{"formula": "orthorhombic Ni₉S₈", "xc": "HSE06", "computed energy band gap [eV]": 0.00}
{"formula": "PdCu₂K₃Br₉", "sg": "No. 164", "xc": "HSE06", "computed energy band gap [eV]": 0.00}
{"formula": "RuSrTeO₆", "sg": "No. 149", "xc": "GW (G0W0@r2SCAN)", "computed energy band gap [eV]": 1.40}
{"formula": "Cu₂O", "sg": "No. 227", "xc": "HSE06", "computed energy band gap [eV]": 2.65, "observed": "Cu2O (Pn-3m): band gap 2.1 eV (298 K)"}